First-principles data

With r2SCAN, we obtain for AgAu$_{2}$Pd$_{3}$Sn$_{6}$ in C2/m an E$_{f}$ of -0.29 eV atom⁻¹.

With PBEsol, we obtain for Au4InSnSb2 in I4/mmm an E$_{f}$ of -0.09 eV atom⁻¹.

Calculations on Co$_{3}$Cu$_{4}$Hf$_{4}$IrSc$_{4}$ in P$\bar{4}$3m with PET-OMat-S (machine-learned potential) yield an E$_{f}$ of -0.37 eV atom⁻¹.

Experimentally, Mg3N2 (cubic, Ia-3) has a formation enthalpy of -461 kJ/mol. Calculations on Mg$_{3}$N$_{2}$ in R$\bar{3}$c with r2SCAN yield an E$_{f}$ of -0.86 eV atom⁻¹.